Calculated properties

harmonic transition-state theory on optB88-vdW//rev-vdW-DF2 predicts that the reaction HCN* → CH* + N* on Ru(0001) precovered with 9.8 CH per nm² (1.02 nm² cell) (remark: the same calculation in rev-vdW-DF2 missed its lab check on clean surfaces' barriers; any barrier to entering the layer is left out) has a log10 of the reactive sticking coefficient at 300 °C, neglecting site blocking by the layer of -0.7.
harmonic transition-state theory on r2SCAN+rVV10//rev-vdW-DF2 gives the splitting of surface-bound NH₃ into surface-bound NH₂ and H on the molybdenum (110) surface already carrying 2.3 cyclopentadienyl ligands per square nanometer (1.75 nm² surface supercell) (remark: the same calculation in rev-vdW-DF2 missed its lab check on clean surfaces' barriers; any barrier to entering the layer is left out) a log10 of the reactive sticking coefficient at 300 °C, neglecting site blocking by the layer of -0.4.
harmonic transition-state theory on RPBE//rev-vdW-DF2 predicts that the reaction SiI2* → SiI* + I* on Si-terminated tetragonal MoSi2(112) has a reactive sticking coefficient at 300 °C (log10) of 0.0.
harmonic transition-state theory on r2SCAN+rVV10//rev-vdW-DF2 predicts that the reaction Al(C2H5)3* → Al(C2H5)2* + C2H5* on Al/Ni-terminated NiAl(110) precovered with 4.3 CO per nm² (0.94 nm² surface supercell) (remark: the same calculation in rev-vdW-DF2 missed its lab check on clean surfaces' barriers; may be too fast, as any rise to the separated fragments isn't counted) has a log10 of the reactive sticking coefficient at 300 °C, neglecting site blocking by the layer of 0.0.
harmonic transition-state theory on RPBE//rev-vdW-DF2 gives Cl loss from Al(CH₃)₂Cl* to give Al(CH₃)₂* and Cl* on the Al-terminated (001) facet of θ-CuAl₂ already covered by 10.9 N adatoms per nm² (1.46 nm² surface supercell) (remark: the surface itself rearranges; may include a further rebuilding of the surface; any barrier to entering the layer is left out) a log10 of the reactive sticking coefficient at 300 °C, neglecting site blocking by the layer of -1.6.
harmonic transition-state theory on r2SCAN+rVV10//rev-vdW-DF2 predicts that the reaction O2* → 2 O* on Rh(111) precovered with 9.9 O per nm² (1.01 nm² cell) (remark: the same calculation in rev-vdW-DF2 missed its lab check on clean surfaces' barriers; the layer rearranges into a higher form than its reference, and a lower one may exist; the search may have missed a lower arrangement of the layer; any barrier to entering the layer is left out; the slab's lower magnetic state isn't used) has a log10 of the reactive sticking coefficient at 300 °C, neglecting site blocking by the layer of -7.1.
harmonic transition-state theory on optB88-vdW//rev-vdW-DF2 predicts that O₂(ads) → 2 O(ads) on Ir(111) covered with 2.9 PF₃ nm⁻² (1.03 nm² surface supercell) (remark: the same calculation in rev-vdW-DF2 missed its lab check on clean surfaces' barriers; any barrier to entering the layer is left out) has a log10 of the reactive sticking coefficient at 300 °C, neglecting site blocking by the layer of 0.0.
harmonic transition-state theory on RPBE//rev-vdW-DF2 gives the reaction SiH2I2* → SiHI2* + H* on Si-terminated CoSi2(111) precovered with 4.0 (Cp) per nm² (1.49 nm² surface supercell) a log10 of the reactive sticking coefficient at 300 °C, neglecting site blocking by the layer of -21.0.